Simulation summary

rev-vdW-DF2 run on BH3 adsorbed on Ru(0001) precovered with 23.6 B per nm², 1.02 nm² cell (remark: the surface itself rearranges; the layer rearranges into a lower form than its reference; the search may have missed a lower arrangement of the layer) finished: nearest-neighbor distance from adsorbate B to surface B = 1.77 Å, shortest interfacial H–B bond, adsorbate H to surface B = 1.26 Å, maximum B-H bond length within the adsorbate = 1.49 Å